With r2SCAN+SOC, we obtain for the (001) surface plane of InNbTi₂ (space group Cmcm, no. 63) (4.7 Å thick film) a calculated band gap of 0.00 eV.
With r²SCAN, we obtain for a substitutional fluorine impurity at the oxygen site (FO) (3-fold site) in CoSO₄ (cobalt sulfate) (space group Pnma, no. 62) (sublattice concentration 1/32) (remark: not the ground state) a cell length a of 8.661 angstrom, a b of 6.718 angstrom, a cell parameter along the c axis of 4.757 angstrom, a d_avg (doped site to nearest atom) of 1.646 angstrom and an atomic volume change ΔΩ/Ω0 of 1.653 %.
With rVV10, we obtain for NbS₈SnTi₂ (space group C2, no. 5) a DOS within ~0.4 eV of EF of 0.302 states/eV per atom.
Calculations on A15 AuV₃ with MS-B86bl yield a DOS within ~0.4 eV of EF of 1.346 states/eV per atom.
Calculations on melilite-type Ba₂Ge₂MgO₇ with MACE-MPA-0 (machine-learned potential) yield a V/N of 16.9 Å³/atom.
Calculations on a substitutional titanium impurity at the scandium site (TiSc) (site 1 of 3) in Cu₄Sc₃Y (space group P4/mmm, no. 123) (sublattice concentration 1/12) with HSE06 yield a substitution energy of 0.89 eV.
With PBEsol, we obtain for Al₂GeSe (space group I4̄2d, no. 122) (remark: without LO-TO splitting) an ω_max(Γ) of 387 cm⁻¹.
With HSEsol, we obtain for the (110) surface plane of Mg₃PdZn (space group C2/m, no. 12) (8.7 Å thick film) (remark: doubtful) a DOS within ~0.2 eV of EF of 0.299 states/eV per atom.
With DD-r2SCANH, we obtain for LaLuGa2O6 (space group R32) a calculated band gap of 6.57 eV.
Calculations on the (11-20) surface of ZnNbF6 (space group R-3) (10.5 Å film) with r2SCAN+rVV10 (remark: doubtful: the gap is so narrow that the bands may be crossed or inverted) yield a calculated band gap of 0.06 eV.
With optB86b-vdW, we obtain for a substitutional gallium impurity at the arsenic site (GaAs) in AsPd₅Pt (space group P4/mmm, no. 123) (sublattice concentration 1/4) (remark: doubtful: it includes the strain energy of another functional's geometry) a substitution energy of -0.34 eV.
With HSE06, we obtain for a neutral aluminum-on-niobium antisite (AlNb) in L21 AlCo₂Nb (32-atom cell, μi = μi(pure element)) (remark: doubtful: it includes the strain energy of another functional's geometry) a defect formation enthalpy ΔHf of 0.87 eV.